Calculated properties

Q: What does HSE06 on r2SCAN geometries give for a Ga atom (bonded to 4 O; 3.58 Å from the defect) at an O vacancy holding one H (charge -1; as H on metal; the missing O was bonded to 1 In, 1 Ga and 2 Zn; nearest metals Ga at 1.9 Å, Zn at 2.0 Å, In at 2.2 Å, Zn at 2.7 Å and Ga at 3.5 Å) in low-density a-InGaZnO4 (ρ = 5.53 g/cm³) (remark: such values missed their lab check; a learned potential made the glass; it may ionize in a larger cell; metals trap two of the electrons, and in HSE06 such forms are almost never as stable as charge +1)?
A: The quadrupole interaction constant C_Q of the ⁷¹Ga nucleus is 16.8 MHz.